Computed values

r2SCAN+SOC predicts that the point defect Li_Te (site 3 of 5) in Ga7Te10 [R32] (substitution level 1/20) (remark: doubtful: it includes the strain energy of another functional's geometry) has a substitution energy E_sub of 0.27 eV.
DFT-HSE06 predicts that Mo substituting for Ru in RuPd7 [Fm-3m] (1 in 4) (remark: doubtful: the cells may be in different spin or electronic states, so their differences needn't come from the stated change) has a substitution energy E_sub of -4.28 eV.
DFT-r2SCAN gives the point defect Ge_Al (site 3 of 5) in ZnGa3Al12 [P4/mmm] (substitution level 1/24) a substitution energy E_sub of 0.68 eV.
HSE06+D3(BJ) predicts that the point defect Lu_In in β-InSe (substitution level 1/16) has a substitution energy E_sub of -1.41 eV.
DFT-r2SCAN predicts that the point defect Ru_Ge in Sr2GeO4 [P2_1/c] (substitution level 1/4) has a substitution energy E_sub of 4.19 eV.
TM gives the point defect Rh_Co (site 2 of 3) in La2Co5B4 [Fmmm] (substitution level 1/15) (remark: doubtful: it includes the strain energy of another functional's geometry) a substitution energy E_sub of -0.40 eV.
DFT-r2SCAN predicts that Cl substituting for O in CuRh2O4 [I41/amd] (1 in 16) has a substitution energy E_sub of 1.21 eV.
r2SCAN+SOC gives the point defect Zn_In (next to 3 P and 1 Sb) in In2GaP2Sb [Cm] (substitution level 1/12) a substitution energy E_sub of 0.18 eV.